Computed values

Compound & Space group & System & Method & Remark & Result \\
\hline
monoclinic Cd(NH3)2F2 & C2/m & - & HSE06 & - & computed band gap 5.32 eV \\
orthorhombic HfSe3 (hafnium selenide) & Pbcn & - & rev-vdW-DF2 & - & E_f -1.01 eV atom⁻¹ \\
Ag5MgBeAl5Te12 & C2 & (20-1) surface & r2SCAN & - & E_surf 0.35 J m-2 \\
AuRuTe4 & P2/m & (111) surface & r2SCAN+rVV10 & - & E_surf 0.63 J m-2 \\
CH3NH3TlGe2Cl6 & P1 & - & r2SCAN+rVV10 & - & D_calc 3.14 g/cc; decomposition energy (negative if stable) 31 meV atom⁻¹; E_coh 3.39 eV atom⁻¹ \\
YHf2Zr10C8O8 & C2/m & - & r2SCAN & - & D_calc 6.50 g/cc; decomposition energy (negative if stable) 102 meV atom⁻¹; E_coh 7.54 eV atom⁻¹; density of states at the Fermi level 0.11 per eV per atom \\
tetragonal BiScTiO6 (bismuth scandium titanium oxide) & I4 & - & r2SCAN & - & shear modulus G 29 GPa; tensile modulus 79 GPa \\
cubic HgBe3Te4 (mercury beryllium telluride) & P-43m & - & HSE06 & - & computed min. direct gap 1.72 eV \\
InTaW8Se6S12 & P63/mmc & - & r2SCAN+rVV10 & - & V/N 22.2 Å³ per atom \\
Y4MgW2O12 & C2/m & - & r2SCAN & - & E_f -3.22 eV atom⁻¹ \\
In6WO12 & R-3 & (3-1-21) surface & r2SCAN & perhaps lowered by a distortion & E_surf 1.01 J m-2 \\
triclinic Tl2Mg12Cd4InAlSe18 & P1 & neutral cadmium vacancy defect (Vac(Cd)), Cd-rich & r2SCAN & - & E_form 1.16 eV \\
monoclinic TaNb3Ir5Ga intermetallic & P2/m & - & LDA & - & total magnetic moment per atom 0.00 μB/atom \\
triclinic W18O53(O2) & P-1 & - & r2SCAN & - & OER overpotential 1.06 V; ΔG_O* − ΔG_OH* 2.23 eV; Gibbs free energy of OH adsorption 2.29 eV; abs(ΔG_O* − ΔG_OH* − 1.6 eV) 0.63 eV \\
monoclinic Be15Al4O21 (beryllium aluminum oxide) & Cm & - & r2SCAN & - & bulk modulus B 213 GPa \\
orthorhombic BeTa12Mo11O48 (beryllium tantalum molybdenum oxide) & Fmm2 & - & r2SCAN+U & the magnetic order is undecided & total magnetic moment per atom 0.03 μB/atom \\